Calculated properties

- niobium vanadium sulfide NbVS3 (space group P312, #149): r2SCAN+rVV10 V/N 17 Å³/atom
- Si3O6Br (space group C2/m, #12), start: HSE06: G0W0@HSE06 smallest direct quasiparticle gap from G0W0 on top of HSE06 5.78 eV, excess of the smallest direct quasiparticle bandgap over the fundamental one in one-shot GW from HSE06 0.00 eV
- yttrium scandium zirconium oxide YScZrO5 (space group P1, #1): r²SCAN ρ_calc 5.03 g cm⁻³, formation energy ΔEcp relative to the most competing phases 22 meV/atom
- ThVC2 (space group P63/mmc): r²SCAN modulus of elasticity in shear 131 GPa, elastic modulus 323 GPa
- tin carbide Sn5C (space group P-3m1, #164): r²SCAN ρ_calc 5.14 g cm⁻³, formation energy ΔEcp relative to the most competing phases 90 meV/atom, cohesion energy 3.90 eV per atom, N(EF) 0.17 per eV per atom
- InWO3 (space group P-1), no spin: r²SCAN E_f -1.8 eV per atom
- SiP2O7 (space group R-3, #148): r²SCAN calculated Eg^dir 7.48 eV
- praseodymium europium titanium oxide PrEuTiO4 (space group Pccn, #56): r2SCAN+U (remark: 4f moments left out; the magnetic order is undecided) highest magnetic moment on any atom 6.62 μ_B, μ0M 0.00 T, magnetic energy difference ΔE = E_other − EFM (lowest-energy other order) -1 meV per magnetic atom
- strontium calcium silver fluoride SrCaAgF5 (space group Pmmn, #59): r²SCAN ρ_calc 4.71 g cm⁻³, formation energy ΔEcp relative to the most competing phases 25 meV/atom, cohesion energy 4.84 eV per atom
- La4MgTi3O12 (space group P-1): r2SCAN+U E_f -3.6 eV per atom
- Ca3ScPS3 (space group P4/mmm, #123): r²SCAN total magnetic moment per atom 0.0 μ_B/atom
- zirconium iridium silicide Zr4IrSi4 (space group C2/m, #12), compare: mixture: DFT-LDA volume V calculated within the local density approximation (LDA) 16.50 Å³/atom, LDA-calculated formation enthalpy ΔHf at 0 K -1.065 eV per atom
- PX-phase PbTiO3: G0W0 with spin-orbit coupling calculated electronic band gap 4.1 eV
- gallium rhodium fluoride GaRhF6 (space group P-31m, #162): r²SCAN total magnetic moment per atom 0.0 μ_B/atom
- BaHg2(AsO4)2 (space group R-3): r²SCAN ρ_calc 7.37 g cm⁻³, formation energy ΔEcp relative to the most competing phases 30 meV/atom, cohesion energy 3.86 eV per atom
- molybdenum silver silicide MoAgSi2 (space group C2/m, #12): r²SCAN ρ_calc 7.33 g cm⁻³, formation energy ΔEcp relative to the most competing phases 159 meV/atom, cohesion energy 4.65 eV per atom, N(EF) 0.29 per eV per atom
- strontium titanium vanadium nitride Sr3Ti2VN6 (space group P4/nmm, #129): r²SCAN ρ_calc 4.79 g cm⁻³, formation energy ΔEcp relative to the most competing phases 46 meV/atom, cohesion energy 5.51 eV per atom, N(EF) 0.09 per eV per atom
- 2H-WTe2: AMSET (on r2SCAN's bands) electron drift mobility in the PV cell 776.0 cm2/V·s, μh in the photovoltaic cell 852.2 cm2/V·s
- TlOsO3 (space group R-3): r2SCAN+rVV10 E_f -1.0 eV per atom
- iron aluminum antimonide Fe2AlSb (space group P-3m1, #164): r2SCAN+rVV10 (remark: the magnetic order is undecided) total magnetic moment per atom 1.2 μ_B/atom
- LiCdBi (space group Pnma): r2SCAN+rVV10 bulk elastic modulus 30 GPa
- AgGaSn7 intermetallic (space group P-43m, #215), start: HSE06: G0W0@HSE06 with spin-orbit coupling classification margin from one-shot GW 0.63 eV, signed inversion gap at the G0W0 level (negative when bands are inverted) -1.15 eV, persistent inversion energy in the single-shot GW approximation -0.63 eV
- manganese iron silicide MnFe6Si (space group Cmmm, #65): r2SCAN+DMFT at 600 K with a fixed double counting, paramagnetic energy gap from paramagnetic DMFT 0.0 eV, largest instantaneous local magnetic moment along one axis from DMFT 2.43 μ_B, maximum persistent local moment μ_loc (one Cartesian component, paramagnetic DMFT) 1.46 μ_B
- actinium cobalt oxide AcCoO3 (space group Pm-3m, #221): r2SCAN+U V/N 12 Å³/atom
- yttrium molybdenum nitride Y2MoN4 (space group P2_1, #4): r²SCAN E_f -1.3 eV per atom
- NbMn4P2 (space group P42/mnm): r²SCAN ρ_calc 7.16 g cm⁻³, formation energy ΔEcp relative to the most competing phases 127 meV/atom, cohesion energy 4.21 eV per atom, N(EF) 0.56 per eV per atom
- Y2Cr3Sn5 intermetallic (space group Amm2, #38): r²SCAN (remark: the magnetic order is undecided) highest magnetic moment on any atom 3.08 μ_B, μ0M 0.19 T, unsigned degree of spin polarisation at EF 26 %
- Th3SeS2 (space group Immm): r²SCAN calculated electronic band gap 0.0 eV
- molybdenum chromium silicide MoCrSi (space group Pnma, #62): r²SCAN V/N 14 Å³/atom
- Y2Ni2O5 (space group P2/m): r2SCAN+U V/N 12 Å³/atom
- tungsten iron phosphide WFe3P2 (space group P2_1/m, #11): r²SCAN V/N 12 Å³/atom
- Au3IrOF4 (space group P-1, #2): r²SCAN E_f -0.9 eV per atom